Simulation summary

compound & space group & case & method & remark & result \\
\hline
diamond cubic silicon & - & substitutional boron atom paired with an iron interstitial defect (B_Si–Fe_i), charge +1, Cs but nearly C3v symmetry, local vibrational mode: the highest of 2 & r²SCAN & - & share of the mode's kinetic energy (on the defect's B) 0.85; share of the mode's kinetic energy (on a Si 2.10 Å from the defect's B) 0.09; angle of the motion from a ⟨111⟩ direction (for the defect's B) 4 degrees \\
amorphous In-Zn-O with In:Zn = 2:1 & - & Zn atom (bonded to 5 O at 1.95 to 2.32 Å), defect-free, quenched sample 7 & LAK on r2SCAN geometries & such values missed their lab check; a learned potential made the glass & quadrupole coupling C_Q of ⁶⁷Zn -10.4 MHz \\
the gas-phase oxidative addition WCp2 + PH3 → WH(PH2)Cp2 & - & - & PBE0-D3(BJ)//ωB97X-D3(BJ) & the same calculation in ωB97M-V missed its lab check on activation energies; strong spin-orbit coupling is left out & activation enthalpy at 298 K (from separated reactants, triplet path) 87.0 kJ/mol \\
GaF3(01-12) surface with one added formula unit of GaF3 & - & ligand transfer F* + SiCl4 → Cl* + SiFCl3, which hands Cl to the added Ga atom (originally bonded to 6 F), 2.01 nm² cell & HSE06-D3(BJ)//r2SCAN+rVV10 & not checked against measurements; the product has a lower form & reaction energy (from the separated reactants to the separated products) -0.57 eV \\
H-precovered AlN(0001), reaction site excepted & - & reaction H2(g) + C2H5* → H* + C2H6(g) (exchange with a surface group; the molecule's H atom bonds to the surface group's C atom, and the rest of the molecule stays on the surface) at a surface Al atom, H on three top atoms in four, a neighbouring Al bears H, 1.00 nm² cell & r2SCAN+rVV10 & - & H-C distance at the transition state (a bond that the reaction forms) 1.71 Å; H-H distance at the transition state (a bond that the reaction breaks) 0.90 Å; lower bound on the transition state's imaginary frequency 556 cm-1 \\
atomic Cl adsorbed on Si-terminated IrSi(011) (axes b < a < c) precovered with 8.9 Cl per nm² & - & 1.57 nm² cell & RPBE//rev-vdW-DF2 & the same calculation in rev-vdW-DF2 missed its lab check on clean surfaces & adsorption energy (negative if bound) -1.77 eV; change in adsorption energy from the clean surface (positive if weaker) 1.53 eV \\
bare Rh(111) & - & ordered monolayer of the carboxylic acid C3H6O2 (R-COOH → RCOO* + ½ H2, R = ethyl), 4.6 molecules per nm², 2 per cell & r2SCAN+rVV10 on rev-vdW-DF2 geometries & this kind of calculation missed its lab check; such changes were mostly too negative & change in work function on coating -1.54 eV \\
amorphous In-Zn oxide (In:Zn = 1:5) & - & Zn atom (bonded to 4 O at 1.90 to 2.11 Å), defect-free, quenched sample 3 & r2SCAN with semicore states & such values missed their lab check; a learned potential made the glass & quadrupole coupling C_Q of ⁶⁷Zn -26.5 MHz \\
the reaction Al(C2H5)(acac)* → Al(acac)* + C2H5* on Al-terminated Ni2Al3(10-11) & - & acac: acetylacetonate & r2SCAN+rVV10//rev-vdW-DF2 & the same calculation in rev-vdW-DF2 missed its lab check; the saddle has no imaginary mode on a rigid slab & activation barrier from the adsorbed reactant 0.71 eV \\
an As vacancy near the interface of Al2O3 on In0.5Ga0.5As(110) & - & 5.0 Å into the In0.5Ga0.5As from interface 1, the upper (110) face of In0.5Ga0.5As against Al2O3, at a site bonded to 2 Ga + 2 In & HSE & one site in one model; one charge is only metastable; includes a wider rearrangement of the stack; this method missed its lab check; includes rebonding & vertical level above valence band of In0.5Ga0.5As (charge +1 to 0) 1.15 eV; relaxation energy after the vertical transition (charge +1 to 0) 0.42 eV; vertical level above valence band of In0.5Ga0.5As (charge 0 to +1) 0.26 eV; relaxation energy after the vertical transition (charge 0 to +1) 0.47 eV; mass-weighted displacement ΔQ between the charge states (+1/0) 50.1 amu^½ Å \\
monoclinic arsenic(III) telluride & - & palladium substituting for arsenic (PdAs), on the 4i site with 6 Te neighbours at a mean 2.87 Å, in the growth that favours it most, with chemical potentials relative to the elements of -1.05 eV for Pd and -0.02 eV for As & r2SCAN+rVV10 with HSE06 band edges & not checked against measurements & formation energy with Fermi level at valence band top (charge +1) 0.13 eV; formation energy with Fermi level at valence band top (charge 0) 0.65 eV; formation energy with Fermi level at valence band top (charge -3) 3.32 eV; formation energy with Fermi level in mid gap 0.51 eV \\
third intermediate in the aqueous cleavage of the Si-N bond of Si(NH2)2(OH)-N(SiH3)2 (a cluster model of silicon nitride) by H3PO4 with H3O⁺ & - & 3 further explicit waters, etchant at 1 mol/L, its parts already together, associative path; at this point: adduct & B3LYP-D4/C-PCM & - & Si-N distance (bond to the leaving group) 1.807 Å \\
Cl diffusion along the Σ5 (001) twist grain boundary in fcc Ir & - & - & GGA-PBEsol & the same calculation in r2SCAN missed its lab check; may depend on the cell's width & migration barrier of the Cl interstitial or interstitialcy (along [310]) 2.09 eV; migration barrier of the Cl interstitial or interstitialcy (along [-130]) 2.09 eV \\
TiCpCl3 adsorbed on Al-terminated Al3Ti(110) precovered with 5.0 C2H5 per nm² & - & 1.4 nm² cell & r2SCAN+rVV10//rev-vdW-DF2 & the same calculation in rev-vdW-DF2 missed its lab check on clean surfaces & adsorption energy (negative if bound) -0.50 eV \\
W in place of Sc at the Al3Sc(111) / TaN(0001) (WC-type, N-terminated) coincidence interface & - & one solute atom per 0.87 nm², matched at 1:4 surface cells, rotated by 0°, TaN strained by -1.6% and -1.6% & r²SCAN & not checked against measurements; an idealized interface, with no sites tried inside the TaN; the conductor would break within itself first; the fracture surfaces are metastable & free-surface segregation energy from a substitutional site in bulk Al3Sc (negative if bound) (solute on the Al3Sc fracture surface) -1.19 eV \\
amorphous In-Ga-O with In:Ga = 2:1 & - & H atom (of a hydroxyl; nearest O at 0.981 and 1.80 Å; its O has In at 2.09 Å (which has 5 O), In at 2.12 Å (6 O)) at an O vacancy holding two H (charge +2; as one H on metal and a hydroxyl; the missing O was bonded to 2 In and 2 Ga; nearest metals Ga at 1.9 Å, In at 2.2 Å, In at 2.3 Å, Ga at 3.3 Å and Ga at 3.5 Å) & LAK on r2SCAN geometries & such values missed their lab check, which had only other elements; a learned potential made the glass & quadrupole coupling C_Q of ²H 0.241 MHz; field-gradient asymmetry η 0.07 \\
gas-phase ligand-exchange TS for HfH3(CH3O) + AlH3 → HfH4 + AlH2(CH3O) & - & singlet path & ωB97X-D3(BJ) & - & magnitude of the imaginary frequency 304 cm-1; Hf-Al distance (additional bond between the two reactants) 2.81 Å; Hf-Al Mayer bond order (additional bond between the two reactants) 0.31; H-Al distance (additional bond between the two reactants) 1.68 Å; H-Al Mayer bond order (additional bond between the two reactants) 0.58; total Hirshfeld charge on the first reactant's atoms 0.11 e \\
aqueous equilibrium [Ti(H2O)6]³⁺ + C6H5O7³⁻ ⇌ [Ti(C6H6O7)(OH)(H2O)2] + 3 H2O & - & ligand, in any protonation state: citrate & r2SCAN-D4/SMD//B3LYP-D4 with 12 explicit outer waters & the same calculation in ωB97M-V/SMD missed its lab check; the method's mean absolute error on like measurements is 2.9 log units & log10 of the binding constant at 25 °C 18.1 \\
monoclinic ZrO2 & P21/c & interstitial N, net spin 0 μB at charge +3 and 1 μB at charge +2 & HSE06 + one-dimensional multiphonon theory & the host also self-traps holes; the repulsion is overstated; such values missed their lab check badly, and real capture can be far faster & direct multiphonon capture cross-section at 300 K (hole capture at charge +2) 9.4e-20 cm²; direct multiphonon capture cross-section at 150 K (hole capture at charge +2) 4.4e-21 cm²; direct multiphonon capture cross-section at 450 K (hole capture at charge +2) 3.6e-19 cm²; direct multiphonon capture coefficient at 300 K (hole capture at charge +2) 6e-13 cm³/s; activation energy of the capture cross-section near 300 K (hole capture at charge +2) 0.10 eV \\
vitreous La2Si2O7 & - & reaction Si-O + HBr → Si-Br + H-O of one molecule with one Si-O bond, at one 1.66 Å bond picked for a low transition state, with the attacked Si bonded to 4 O, and the leaving O to 2 Si at an angle of 123° to the bond & PBE0-D3(BJ) on r2SCAN+rVV10 geometries & the same calculation in r2SCAN+rVV10 missed its lab check on reaction energies; a learned potential made the glass; other bonds change too; the search is unsure in glasses with a metal & reaction energy (from the free gas and the empty glass, negative if favourable) 0.22 eV \\
zircon-type hafnium orthosilicate & - & tin substituting for hafnium (SnHf), charge -1, spin 1/2, about D2d symmetry, nucleus: Si with 4 O at 1.61 to 1.63 Å, 3.65 Å from the atom with the most spin, mean of 4 alike & DD-PBE0 on HSE06 geometries & this charge is never the stable one & net spin on the atom (in its Voronoi cell) 0.005 electrons \\
vacancy-compensated Ca-doped Pca2₁ HfO2, Ca on 6.25% of cation sites and vacancies on 3.12% of O sites & - & (111) film at +2% biaxial strain, one quasi-random Hf30Ca2O62 cell, uniform polarization reversal with the polar and spacer layers swapping roles & r²SCAN & the same calculation in r2SCAN+rVV10 missed its lab check; real films switch at far lower fields & intrinsic coercive field from the path's steepest slope (forward) 7.5 MV/cm; intrinsic coercive field from the path's steepest slope (backward) 5.5 MV/cm \\
surface step Zr(CH3O)(CH3)* → Zr(CH3)* + CH3O* on Al-terminated ZrAl3(110) with the D0₂₃ structure & - & - & harmonic transition-state theory on optB88-vdW//rev-vdW-DF2 & the same calculation in rev-vdW-DF2 missed its lab check on barriers & log10 of the forward rate constant in s⁻¹ (200 °C) -0.2; log10 of the forward rate constant in s⁻¹ (300 °C) 1.9; log10 of the forward rate constant in s⁻¹ (400 °C) 3.4; log10 of the backward rate constant in s⁻¹ (300 °C, per site at unit coverages) 3.9 \\
an extra Bi atom in hydrogenated amorphous silicon nitride (SiN:H) with 20% H & - & charge -1, Fermi level at mid-gap, mean over cells' lowest sites & r2SCAN+rVV10 on r2SCAN geometries & not checked against measurements; the glass is a bond-switching model; the guest binds to a flaw of the glass in some cells & solution energy (against bulk Bi) 1.88 eV; solution energy (against a free Bi atom) -0.67 eV \\
low-cristobalite SiO2(101) (single-silanol coverage: 4.9 nm⁻²) & - & band of the O-C stretch of CH3 bonded to O (2 modes per cell) at the reacting site after the step O-H* + SiPh(OMe)3 → O-SiPh(OMe)2* + MeOH, 1.6 nm² cell & GGA-PBEsol & not checked against measurements; another conformer than in r2SCAN+rVV10; the product may have lower forms; rough, from few k-points & infrared intensity (per cell, summed over both in-plane directions) 430 km/mol \\
unmodified platinum (111) & - & ordered monolayer of the carboxylic acid C12H22O2 (R-COOH → RCOO* + ½ H2, R = undec-10-enyl), 4.28 molecules per nm², 2 per cell & rev-vdW-DF2 & not checked against measurements & reaction energy per molecule (from the uncoated surface and the gas, negative if favourable) -1.08 eV; reaction energy per area (from the uncoated surface and the gas, negative if favourable) -4.6 eV/nm²; work function of the uncoated surface 5.99 eV \\
L10 TiAl(101) / 2.9 O atoms per nm² / L10 TiAl(101) junction & - & listed from the bottom up, close-packed rows parallel, the two leads aligned & r²SCAN & this method missed its lab check; an idealized interface & work of separation (at the weakest cut) 2.96 J/m² \\
tungsten (W) & #229 & cadmium diffusion via vacancies, on W's site, paired with a vacancy of W & PBEsol on r2SCAN geometries & the same calculation in r2SCAN missed its lab check on differences between solutes & activation energy of diffusion with equilibrium vacancies 4.72 eV; activation energy of diffusion at a fixed vacancy concentration 1.31 eV \\
third transition state in the aqueous cleavage of the Si-H bond of SiH2(NH2)-H (a cluster model of hydrogen-rich nitride or polysilazane) by HF & - & 3 further explicit waters, etchant at 1 mol/L, associative path; at this point: Si-H breaks and 3 H transfers & ωB97M-V/SMD//B3LYP-D4 & - & Si-H Wiberg bond order (bond to the leaving group) 0.51; intrinsic atomic orbital charge on the central Si 1.19 e; intrinsic atomic orbital charge on the leaving H -0.31 e \\
monoclinic gallia & - & magnesium substituting for gallium paired with zinc substituting for gallium (MgGa–ZnGa), charge 0, spin 1, on the Ga site with 4 O at a mean 1.84 Å and the Ga site with 6 O at a mean 2.00 Å, about C1 symmetry, nucleus: O with 3 Ga at 1.87 to 2.00 Å, 3.97 Å from the atom with the most spin & HSE & the ground state is unsure & principal ¹⁷O hyperfine value (smallest in size) -5.87 MHz; principal ¹⁷O hyperfine value (middle in size) -5.99 MHz; principal ¹⁷O hyperfine value (largest in size) -58.7 MHz; core-polarization part of the isotropic ¹⁷O hyperfine coupling 15.0 MHz \\
aqueous [Ni(C2H3O2)3(H2O)3]⁻ & - & octahedral, triplet, ligand bound by 3 carboxyl O; ligand, in any protonation state: acetate & B3LYP-D4/C-PCM with no outer waters & - & O-H bond length of the most positive H 0.969 Å; zero-point energy 594.8 kJ/mol; coordination number of Ni 6 \\
SiCl4 on Co/Si-terminated CoSi(100) with 0.6 iPr-dad nm⁻² preadsorbed & - & 1.56 nm² cell, iPr-dad: 1,4-diisopropyl-1,4-diazabutadiene & rev-vdW-DF2 & - & net Bader charge on the adsorbate -0.06 e; work function change on adsorption -0.10 eV; highest harmonic wavenumber of the adsorbate 592 cm-1 \\